Calculated properties

Compound  Space group  Case  Functional  Remark  Result
AlAs  F4̄3m, cubic  relaxed [111] tensile loading at a fixed hydrostatic pressure of 8 GPa, with the pressurized crystal as the stress and strain reference  r2SCAN  -  volume change (at 1% tensile strain) 0.5 %; volume change (at 2.5% tensile strain) 1.2 %; volume change (at 5% tensile strain) 2.4 %; volume change (at 7.5% tensile strain) 3.8 %; volume change (at 10% tensile strain) 5.3 %; volume change (at 12.5% tensile strain) 6.9 %
interstitial N at the Σ5 (310)[001] symmetric tilt grain boundary in fcc Cu  -  0 K tensile test normal to the GB at fixed cross section, one N solute per 0.20 nm² of GB, bicrystal model with 40 sites, 3.6 Å smallest width and 12 Å GB spacing, elongation relative to the clean bicrystal, tension positive  PBEsol  -  normal stress (at 15.75% strain) 14.4 GPa; normal stress (at 16.5% strain) 13.8 GPa
P_Mo in a-Mo₂C  -  site average  r2SCAN  not checked against measurements; a learned potential made the glass; some hops end in hardly any well; some hops don't start from their lowest state; sites were chosen for an easy hop of the host's atom  barrier to hop into a neighbouring Mo vacancy 1.00 eV
a-InGaZnO (In:Ga:Zn = 2:1:1)  -  O atom (bonded to 3 In; 3.98 Å from the defect) at interstitial H (charge +1; as a hydroxyl; nearest metals In at 2.5 Å, In at 2.5 Å, Ga at 2.5 Å, Ga at 2.5 Å and In at 2.9 Å)  r2SCAN  such values missed their lab check; a learned potential made the glass; the sign means little, as η is near 1  quadrupole coupling C_Q of ¹⁷O -3.00 MHz; field-gradient asymmetry η 0.98
uncoated AlN(101̄0) substrate  -  ordered monolayer of the carboxylic acid C7H5F9O2 (R-COOH → RCOO* + H*, R = 1H,1H,2H,2H-perfluorohexyl, H* on a surface anion), Γ = 3.24 molecules nm⁻², 1/cell  BEEF-vdW on rev-vdW-DF2 geometries  not checked against measurements  reaction energy per molecule (from the uncoated surface and the gas, negative if favourable) -4.90 eV
rock salt MgO  -  Cu at the Mg position (CuMg), spin magnetic moments of 2 and 1 μB in charge states +1 and 0, respectively  HSE06  such values missed their lab check  emission width at 0 K (electron capture at charge +1) 0.72 eV
CH₃OH* → CH₃O* + H* on Mo(110) already carrying 7.1 × 10¹⁴ CO/cm²  -  1.12 nm² of surface per periodic cell  harmonic transition-state theory on RPBE//rev-vdW-DF2  the barrier may be too high, as the path starts above the reactants' lowest state  log10 of the forward rate constant in s⁻¹ (200 °C) 9.5; log10 of the forward rate constant in s⁻¹ (300 °C) 10.2; log10 of the forward rate constant in s⁻¹ (400 °C) 10.7; log10 of the backward rate constant in s⁻¹ (300 °C, per site at unit coverages) 2.5
amorphous In-Ga oxide (In:Ga = 2:1)  -  O atom (bonded to 3 In and 2 Ga; 3.26 Å from the defect) at an O vacancy holding one H (charge -1; as H on metal; the missing O was bonded to 2 In and 2 Ga; nearest metals In at 1.9 Å, Ga at 1.9 Å, Ga at 2.1 Å, In at 2.6 Å and Ga at 3.5 Å)  HSE06 on r²SCAN geometries  such values missed their lab check; a learned potential made the glass; metals trap two of the electrons, and in HSE06 such forms are almost never as stable as charge +1  quadrupole coupling C_Q of ¹⁷O 2.15 MHz
beta-Ga₂O₃  -  K at the Ga position (KGa), net charge +1, electron spin 3/2, host Ga site with 4 bonds to O averaging 1.84 Å, symmetry close to C1  DD-PBE0 on HSE06 geometries  a lower, rearranged state exists  net spin on all the Ga atoms -0.06 electrons; net spin on all the K atoms 0.05 electrons; net spin on all the O atoms 3.01 electrons
interstitial Y in amorphous AlN  -  charge state q = +3, lowest-energy site per supercell, averaged over supercells  r2SCAN  this method missed its lab check; a learned potential made the glass  distance from Y to its nearest atom 2.24 Å
bare GaAs(110)  -  etch step *AsH2 + *AsH → *As + AsH3(g) (AsH3 forming from AsH2 and a neighbouring AsH; once the site has reacted with 3 HBr), 1.35 nm² cell  rev-vdW-DF2//r²SCAN+rVV10  not checked against measurements; the initial surface may have a lower form; the product's form varies between like surfaces  reverse barrier (from the adsorbed products) 0.17 eV
clean Pd(111)  -  ordered monolayer of the phosphonic acid C18H39O3P (R-PO(OH)2 → RPO3H* + ½ H2, R = octadecyl), Γ = 3.81 molecules nm⁻², 1/cell  rev-vdW-DF2  this kind of calculation missed its lab check; r2SCAN+rVV10's magnetism here may be an artefact  monolayer thickness (from the uncoated surface's top atom to the molecules', not counting H) 18.1 Å